Calculated properties

ZnCu7 (Fm-3m, No. 225)
functional: vdW-DF-cx
average volume per atom: 12 A^3/atom

AlBN2 (Pmc2_1, No. 26), (100) biaxial strain, ε = -2.4%
functional: PET-OMat-S (machine-learned potential)
strain-induced change in total energy: 19.15 meV per atom
mean in-plane stress σ∥ (positive = tensile): -15.96 GPa

barium metaantimonate (P4/mmm, No. 123), +2% biaxial (001) strain at constant perpendicular cell length
functional: DFT-PBEsol
density of states N(E) averaged over approximately EF ± 0.2 eV: 0.277 states/eV per atom
strain-induced change in total energy: 11.78 meV per atom
mean in-plane stress σ∥ (positive = tensile): 6.257 GPa

CsGeO6I (P312, No. 149)
functional: SevenNet-0 (machine-learned potential)
remark: without LO-TO splitting
highest optical phonon frequency at Γ: 637 cm^-1

Ge6SSeTe4 (P3m1, No. 156), -3% biaxial (0001) strain at constant perpendicular cell length
functional: DFT-HSE06
remark: doubtful: the gap is so narrow that the bands may be crossed or inverted
theoretical bandgap: 0.1 eV

HfTiAgCu (P4mm, No. 99)
functional: DFT (LDA)
density of states N(E) averaged over approximately EF ± 0.2 eV: 0.558 states/eV per atom
mean Fermi velocity ⟨vF⟩: 4.301 10⁵ m/s

Ta3Cu (P4/mmm, No. 123)
functional: DFT-HSE06
lowest optical-branch frequency at the BZ center (negative for an imaginary mode): 111.7 cm^-1

SrCa2Au (P4mm, No. 99)
functional: DFT-PBEsol
ρ × λ (directional average): 19.79 10⁻¹⁶ Ω m²
product of resistivity and electron mean free path in the ab plane: 20.33 10⁻¹⁶ Ω m²
c-axis resistivity scaling figure of merit (ρ0λ): 18.80 10⁻¹⁶ Ω m²
Poisson's ratio (Hill): 0.274
aggregate compressional wave velocity VP: 3.130 km s⁻¹
polycrystalline transverse sound velocity: 1.747 km s⁻¹